Simulation summary

r²SCAN predicts that a neutral vacancy on the Si sublattice (site 2 of 3) in Ca2IrPt3Si4 in P-4m2 (30-atom cell, chemical potentials of the pure elements) has a formation energy of 1.30 eV.
r2SCAN+SOC predicts that neutral Si on the Sn site in Zr5Sn3Si in P6_3/mcm (36-atom cell, chemical potentials of the pure elements) (remark: doubtful: it includes the strain energy of another functional's geometry) has a formation energy of -0.03 eV.
PBEsol predicts that a neutral Ir-on-Pt antisite in LaIr3Pt2 in P6/mmm (36-atom cell, from the pure elements) has a formation energy of 0.72 eV.
HSE06 gives a neutral Ga-on-Al antisite (site 3 of 4) in In2GaAl4P7 in Cm (28-atom cell, from the pure elements) (remark: doubtful: it includes the strain energy of another functional's geometry) a formation energy of 0.46 eV.
r²SCAN predicts that neutral Ga on the Sb site (site 5 of 5) in Ga2Al5As2Sb5 in R3m (42-atom cell, chemical potentials of the pure elements) has a formation energy of 1.67 eV.
r²SCAN gives neutral Pt on the Ni site in MoPtPdNi in P4mm (32-atom cell, chemical potentials of the pure elements) a formation energy of -0.42 eV.
r²SCAN predicts that a neutral Ba interstitial in BaCaPd10 in Pmmm (24-atom cell, from the pure elements) (remark: doubtful: two programs disagree under PBEsol) has a formation energy of 1.79 eV.
r²SCAN gives a neutral vacancy on the Ba sublattice in barite (BaSO4) (48-atom cell, chemical potentials of the pure elements) a formation energy of 12.37 eV.
r²SCAN predicts that neutral Sb on the Ni site (site 4 of 4) in Ni9Si2Sb in P4/mmm (48-atom cell, chemical potentials of the pure elements) has a formation energy of 3.13 eV.
HSE06 predicts that a neutral vacancy on the C sublattice (site 2 of 2) in Zr8C3N4 in C2/m (30-atom cell, chemical potentials of the pure elements) (remark: doubtful: it includes the strain energy of another functional's geometry) has a formation energy of 1.67 eV.
HSE06 predicts that a neutral Ga vacancy (site 1 of 3) in Ba2PdAu3Ga4 in P-4m2 (30-atom cell, from the pure elements) (remark: doubtful: it includes the strain energy of another functional's geometry) has a formation energy of 0.99 eV.
r²SCAN predicts that a neutral vacancy on the Zr sublattice in ordered Hf0.5Zr0.5As0.5P0.5 in R3m (28-atom cell, chemical potentials of the pure elements) has a formation energy of 3.94 eV.